Computed values

When C14H18CdO12S2 (space group P-1) is calculated with r²SCAN+rVV10, the formation energy is -0.62 eV per atom. When Y5Zn3 (space group P4/mmm) is calculated with r2SCAN meta-GGA, the formation energy is -0.28 eV per atom. We ran r²SCAN+rVV10 on BaYNiSe3 (space group Cmcm) and found that its formation energy is -1.77 eV per atom. We ran r²SCAN+rVV10 on Bi2Sn3Te2S4 (space group R-3m) and found that its formation energy is -0.38 eV per atom. When PbSmCuSe3 (space group Cmcm) is calculated with r²SCAN+rVV10, the formation energy is -1.19 eV per atom. We ran r2SCAN meta-GGA on Mg3Ni2Pd (space group P4/mmm) and found that its formation energy is -0.29 eV per atom. We ran r²SCAN+rVV10 on K2SrCeSe4 (space group P2/m) and found that its formation energy is -1.89 eV per atom. When NiIrTeO6 (space group P-31c) is calculated with r²SCAN+U, the formation energy is -1.07 eV per atom. We ran r2SCAN meta-GGA on Ca2(AsO4)Cl (space group Pbcm) and found that its formation energy is -2.59 eV per atom. We ran r2SCAN meta-GGA on Co2AsP (space group P21/m) and found that its formation energy is -0.34 eV per atom. When LaNpO4(OH)2 (space group P-1) is calculated with r2SCAN meta-GGA, the formation energy is -2.45 eV per atom. When BaNiIn (space group C2/m) is calculated with r2SCAN meta-GGA, the formation energy is -0.32 eV per atom. When CuPd5Te8 (space group F-43m) is calculated with r²SCAN+rVV10, the formation energy is -0.28 eV per atom. We ran r2SCAN meta-GGA on ZrFe4B4 (space group P42/nmc) and found that its formation energy is -0.31 eV per atom. When Mn2GaO4 (space group P4122) is calculated with r²SCAN+U, the formation energy is -2.09 eV per atom. We ran r²SCAN+rVV10 on ZnSnGe2Cl8 (space group P-1) and found that its formation energy is -1.07 eV per atom. We ran r²SCAN+rVV10 on SrCa2PbBr8 (space group P2/m) and found that its formation energy is -1.99 eV per atom. When BaPdCu5P2 (space group P4/mmm) is calculated with r2SCAN meta-GGA, the formation energy is -0.41 eV per atom. We ran r2SCAN meta-GGA on SrAg2Ta2O7 (space group Immm) and found that its formation energy is -2.45 eV per atom. When TlRa2Ca3Cu4O11 (space group Pmm2) is calculated with r2SCAN meta-GGA, the formation energy is -1.85 eV per atom. When SrCu4Si2 (space group Cmmm) is calculated with r2SCAN meta-GGA, the formation energy is -0.23 eV per atom. We ran r2SCAN meta-GGA on CrFe2Rh2 (space group C2/c) and found that its formation energy is -0.08 eV per atom. When V4Rh5 (space group I4/mmm) is calculated with r2SCAN meta-GGA, the formation energy is -0.36 eV per atom. When CeHg4Pb (space group P6/mmm) is calculated with r2SCAN meta-GGA, the formation energy is -0.31 eV per atom.